Computed values

B6As5Sb (space group Pm); DFT (LDA) (remark: doubtful: it includes the strain energy of another functional's geometry); formation energy per atom: 0.08 eV/atom